Computed values

## silicon-rich hydrogenated amorphous silicon nitride (SiN:H) with 13% H (modelled as Si52N56H16), one NH3 molecule, at one cell's lowest site, centred 2.3 Å from the nearest atom of the undisturbed glass, closest contact H to H 1.85 Å, at rest
r²SCAN+rVV10 results
remark: the glass is a bond-switching model; for the intact gas, which may also react with the glass
highest harmonic frequency from the guest-only partial Hessian: 3450 cm⁻¹
2nd highest harmonic frequency of the guest (host atoms fixed): 3390 cm⁻¹
ω<sub>harm</sub> of the guest (3rd highest mode, fixed host): 3280 cm⁻¹
rigid-host harmonic frequency ω of guest mode 4 (in descending order of frequency): 1610 cm⁻¹
rigid-host harmonic frequency ω of guest mode 5 (in descending order of frequency): 1570 cm⁻¹
rigid-host harmonic frequency ω of guest mode 6 (in descending order of frequency): 1320 cm⁻¹

## single indium adatom on a bare ZrN(100) surface
rev-vdW-DF2 results
remark: the same calculation in r2SCAN+rVV10 missed its lab check on metal adatoms; the program warned about an electronic state
E<sub>b</sub> of the adatom relative to the free atom (negative = bound): -2.219 eV